DFT-r2SCAN predicts that CsInH2 in Cmcm has a volume of 26.6 Å³ per atom. DFT-r2SCAN predicts that Ru$_{2}$SiS$_{4}$ in Fd$\bar{3}$m, no. 227 has a net moment of 0.00 μB per atom. DFT-HSE06 gives La$_{3}$LuO$_{4}$Cl$_{4}$ in I4mm, no. 107 an energy of formation of -3.27 eV per atom. DFT-PBE gives tetragonal inverse Heusler Mn$_{2}$PtGa a net moment of 0.21 μB per atom. DFT-PBE gives LuHfIr in P4/nmm, no. 129 a net moment of 0.00 μB per atom. DFT-HSE06 predicts that Tl$_{2}$HfF$_{6}$ in P$\bar{3}$m1, no. 164 has a calculated band gap of 5.98 eV. DFT-r2SCAN gives Dy$_{2}$CuO$_{4}$ in Cmce, no. 64 a volume of 12.5 Å³ per atom. DFT-r2SCAN predicts that Sc$_{2}$NiGa$_{8}$ in P4/mmm, no. 123 has an energy of formation of -0.49 eV per atom. r²SCAN+rVV10 gives InGaS3 in Cmc21 a density of 4.18 g/cm³, an energy above competing phases of -9 meV/atom and a cohesive energy of 3.78 eV/atom. r²SCAN+U predicts that spinel CoFe2O4 in Fd-3m has a largest atomic moment of 4.00 μB, a magnetisation of 1.08 T and a lead of parallel spins over the best other order of -93 meV per magnetic atom. In experiments on CoFe2O4 (Fd-3m), the saturation magnetisation is 0.493 T (spinel). DFT-r2SCAN gives Mn$_{5}$As$_{2}$Se$_{2}$ in Pccm, no. 49 a density of 4.78 g/cm³ and a cohesive energy of 3.63 eV/atom. DFT-PBE gives MnBe$_{4}$Zn in F$\bar{4}$3m, no. 216 a density of 4.56 g/cm³, an energy above competing phases of 78 meV/atom, a cohesive energy of 3.37 eV/atom and a states at Fermi level of 0.33 per eV per atom. DFT-r2SCAN gives Lu$_{2}$In in P6$_{3}$/mmc, no. 194 a largest atomic moment of 0.13 μB, a magnetisation of 0.06 T, a size of the spin polarisation at Fermi level of 36 % and a lead of parallel spins over the best other order of 1 meV per magnetic atom. DFT-r2SCAN predicts that Dy$_{3}$Au$_{4}$Si$_{4}$ in Immm, no. 71 (remark: 4f levels left out) has a calculated band gap of 0.00 eV. DFT-r2SCAN gives Gd$_{4}$CO$_{4}$ in R$\bar{3}$m, no. 166 a net moment of 0.00 μB per atom. a study of an altermagnet's splitting in HSE06 (with r²SCAN's k-mesh correction) predicts that Y$_{2}$Cu$_{2}$O$_{5}$ in Pna2$_{1}$, no. 33 (remark: from a coarse k-mesh) has a mean altermagnetic splitting in HSE06 of 0.005 eV.